1. gaseous CoF4, name: cobalt tetrafluoride: binary-encounter-Bethe (BEB) theory on G0W0 levels//ωB97X-D3(BJ) (remark: not checked against measurements) total electron ionization cross section at 15 eV 0.00774 Å², total electron ionization cross section at 20 eV 0.986 Å², total electron ionization cross section at 30 eV 3.30 Å², total electron ionization cross section at 50 eV 5.91 Å², total electron ionization cross section at 70 eV 7.10 Å², total electron ionization cross section at 100 eV 7.77 Å²